DFT results

| Formula | Space group | Theory | Magnetic moment per atom [μ_B/atom] |
|---|---|---|---|
| Zn$_{16}$PdHf$_{15}$O$_{48}$ | R3 | HSE06 | 0.00 |